We ran transition-state theory on rev-vdW-DF2//r²SCAN+rVV10 (no better than guessing on published processes) on the initial uptake of methoxo(methyl)bis(methylcyclopentadienyl)hafnium with no inhibitor on Si(100)-(2×1) surface with one OH and one H per dimer, all OH on one side of the row, against amorphous SiO2 with an OH density of 4.1 per nm² (precursor supplied at 10 Pa) (remark: this method missed its lab check on sticking probabilities; first steps on ideal surfaces, not a film's selectivity; one patch of a glass that a learned potential made; the reference surface relaxed to a lower form; the slab has a lower form; this approach missed its lab check on selectivity) and found that its log10 relative uptake rate of the hydroxylated Si surface with respect to SiO2 at 150 °C is -3.2, its log10 relative uptake rate of the hydroxylated Si surface with respect to SiO2 at 250 °C is -3.3 and its log10 relative uptake rate of the hydroxylated Si surface with respect to SiO2 at 350 °C is -3.0.